{"formula": "MgPtPdAl", "sg": "F-43m", "xc": "DFT (r2SCAN)", "formation enthalpy [eV/atom]": -0.93}
{"formula": "scheelite-type barium tungstate", "expt.": "refractive index 1.84 (tetragonal, at 1064 nm)", "xc": "DFT (PBEsol)", "frequency of the lowest Γ-point optical mode (negative values denote imaginary frequencies) [cm-1]": 58.67, "mean clamped-ion dielectric constant": 3.548, "mean long-wavelength refractive index": 1.884, "linear birefringence (e-ray index minus o-ray index)": 0.003}
{"formula": "Pb3TeO4I2", "sg": "Amm2", "xc": "r2SCAN+rVV10", "atomic volume [Å³ per atom]": 22.1}
{"formula": "Mg2NaRbP2", "sg": "P4mm", "xc": "DFT (PBEsol)", "atomic volume [Å³ per atom]": 24.5}